DFT results

Q: What does r²SCAN+rVV10 give for C16H10Br2F4N6O2 (space group P-1)?
A: The distance to the next valence band is 0.01 eV.